Simulation summary

1. Ga2SeS, 2D sheet: HSE06 ionization energy 6.49 eV
2. SrCo2N2 [I4/mcm], (100) surface, 6.0 Å film: HSE06 ionization energy 2.99 eV
3. BaPtAs2O8 [C2/m], Sn substituting for As, 1 in 6: r2SCAN+D3(BJ)-ATM energy of substitution 1.74 eV
4. La5Al2Sn [No. 140], neutral Al on the Sn site, 32-atom cell, μi = μi(pure element): GGA-PBEsol formation energy 1.42 eV
5. W5MoIr5Cu [Pm], Re substituting for W (site 5 of 5), 1 in 10: r2SCAN+SOC (remark: doubtful: it includes the strain energy of another functional's geometry) energy of substitution -0.12 eV
6. c-In2O3, Ti on the In site (site 1 of 2), 1 in every 16 substituted: HSE06 calculated largest gap near EF 2.620 eV, calculated HOMO-LUMO gap 0.000 eV; vs lab value: undoped In2O3 (cubic, Ia-3): band gap = 2.8 eV
7. isoferroplatinum (FePt3), Ge on the Pt site, 1 in every 24 substituted: r²SCAN (remark: not the ground state) density of states within about 0.4 eV of the Fermi energy 0.766 states/eV per atom, spin polarisation near the Fermi level -42.40 %, total spin moment ms of the cell 37.49 μB, largest on-site spin moment 3.604 μB
8. Ag5Pb2O6 [No. 162], N on the O site, 1 in every 12 substituted: GGA-PBEsol density of states within about 0.4 eV of the Fermi energy 0.095 states/eV per atom
9. Ti3SnH [No. 221], neutral Sn on the Ti site, 35-atom cell, μi = μi(pure element): optB88-vdW (remark: doubtful: it includes the strain energy of another functional's geometry) formation energy 1.15 eV
10. La2Se3 [No. 11]: HISS calculated E_gap 1.67 eV; vs lab value: La2Se3 (I-43d): band gap = 2.3 eV
11. In2AlN2As(100) slab [No. 44], slab thickness = 9.2 Å: HSE06 calculated direct gap Eg,dir 1.480 eV
12. Sc3Ru2Al(101) slab [No. 123], slab thickness = 6.1 Å: GGA-PBEsol (remark: doubtful) density of states within about 0.2 eV of the Fermi energy 0.812 states/eV per atom
13. Mo2RuNi(100) slab [No. 139], slab thickness = 3.8 Å: HISS (remark: doubtful: it includes the strain energy of another functional's geometry) surface energy 3.03 J m-2
14. Pt5P2 [C2/c]: TM (remark: doubtful: it includes the strain energy of another functional's geometry) E_form -0.36 eV atom⁻¹
15. Ba2OsHO6 [No. 8], K on the Ba site, 1 in every 10 substituted: WC (remark: not the ground state; doubtful: the moment doesn't fit the electron count, so bands are partly filled on this k-mesh) calculated largest gap near EF 1.230 eV, calculated HOMO-LUMO gap 0.000 eV
16. TiCoAl [Cmcm], (010) surface, 10.4 Å film: r²SCAN surface energy 1.66 J m-2
17. W2S5O [I4/mmm]: vdW-DF-C09 incompressibility 119 GPa
18. Ti4NbCo5(110) slab [No. 123], slab thickness = 8.2 Å: r²SCAN (remark: doubtful) calculated E_gap 0.00 eV
19. Hf6In2N [P-3m1], (10-10) surface, 10.8 Å film: HSE06 E_vac − EF 4.13 eV
20. CsSnSb [No. 156], Se on the Sb site, 1 in every 9 substituted: r2SCAN+D3(BJ) (remark: doubtful: it includes the strain energy of another functional's geometry) energy of substitution -0.17 eV
21. Pd4Ag5Sn3 [P3m1]: GGA-PBEsol density of states within about 0.4 eV of the Fermi energy 0.377 states/eV per atom
22. LaNi2SbC [No. 63]: r²SCAN density of states within about 0.4 eV of the Fermi energy 0.718 states/eV per atom, Voigt–Reuss–Hill shear modulus 48.48 GPa, Hill Young's modulus EH 126.2 GPa, Poisson's ratio (Voigt–Reuss–Hill average) 0.301, longitudinal sound speed in the polycrystalline material 4.723 km s⁻¹, transverse elastic wave velocity in the polycrystal 2.520 km s⁻¹
23. MgPd6Ag5 [No. 12], neutral Pd vacancy (next to 6 Ag, 2 Mg and 4 Pd), 36-site supercell: GGA-PBEsol density of states within about 0.4 eV of the Fermi energy 0.482 states/eV per atom
24. Y2Sc4InN7 [R-3m], neutral Y vacancy, 42-atom cell, from the pure elements: GGA-PBEsol formation energy 8.34 eV